Compound	Case	Theory	Remark	¹⁷O NMR quadrupolar coupling parameter C_Q [MHz]
a-InGaZnO4 (cooling rate 270 K/ps)	O atom (bonded to 1 In and 3 Zn; 2.84 Å from the defect) at an O vacancy holding one H (charge +1; as H on metal; the missing O was bonded to 1 In, 1 Ga and 2 Zn; nearest metals Zn at 1.6 Å, In at 2.2 Å, Zn at 2.6 Å, Ga at 3.1 Å and In at 3.4 Å)	HSE06 on r2SCAN geometries	such values missed their lab check; a learned potential made the glass; includes a lasting rearrangement of the glass	2.38